{"compound": "KRbLaYTe2S2", "space_group": "P2/m", "method": "PBEsol", "remark": "doubtful: the cell and its end members may not have kept one structure", "E_mix (ref. KRbLaYTe4 and KRbLaYS4, both P2/m) [meV atom⁻¹]": 39.81}